| Formula | Space group | System | Method | Remark | Result |
|---|---|---|---|---|---|
| barium aluminum vanadium sulfide Ba2AlVS6 | P4/mmm, no. 123 | - | GGA-PBE | - | cell volume per atom 22 Å^3/atom |
| scandium gold iron oxide ScAu2FeO4 | C2/m, no. 12 | - | vdW-DF-cx | - | magnetic moment 0.0 μB per atom |
| potassium copper sulfide K5CuS3 | P-62m, no. 189 | - | PET-MAD-S 1.6+D3(BJ) (machine-learned potential) | - | lowest ω_opt(Γ) (< 0 if imaginary) 40.04 cm-1 |
| SnSiC2 | P-4m2 | +1.5% biaxial strain in the (110) plane | GGA-PBEsol | - | lowest ω_opt(Γ) (< 0 if imaginary) 227.8 cm-1 |
| Mo1 S1 Se1 | - | 2D slab, uniaxially strained by +2.4% along a shortest lattice vector | HSE06 | - | calculated direct band gap 1.917 eV |
| δ′-niobium nitride | P63/mmc, no. 194 | - | revPBE | - | DOS within ~0.2 eV of EF 0.198 states/eV per atom |
| TaNbSi2 | R-3m | - | PET-OMAD-S (machine-learned potential) | - | cell volume per atom 17 Å^3/atom |
| tantalum molybdenum ruthenium silicide Ta2MoRu3Si3 | Amm2, no. 38 | - | GGA-PBE | doubtful: the average over energy may be far from the value at the Fermi level itself, and can even change the other way | DOS within ~0.2 eV of EF 0.682 states/eV per atom |
| SrLaInO4 | I4mm | - | MACE-MPA-0 (machine-learned potential) | without LO-TO splitting | highest phonon wavenumber at q = 0 (without LO–TO splitting) 666 cm-1 |
| ruthenium nickel germanide RuNiGe2 | P4/mmm, no. 123 | ε_biax = -1.5% in the (001) plane | SevenNet-0 (machine-learned potential) | - | ΔE vs. the undeformed cell 1.773 meV per atom; mean biaxial stress (tension positive) -1.258 GPa |
| Hf2ZrO6 | Immm | - | GGA-PBE | - | lattice constant a 3.598 angstrom; lattice parameter b 5.088 angstrom; c 10.79 angstrom; density 9.149 g/cm^3; ⟨dNN⟩ 2.197 angstrom |
| niobium titanium nitride Nb5Ti3N8 | P2/m, no. 10 | -3% strain along [010], no Poisson relaxation | GGA-PBEsol | doubtful: the average over energy may be far from the value at the Fermi level itself, and can even change the other way | DOS within ~0.4 eV of EF 0.431 states/eV per atom |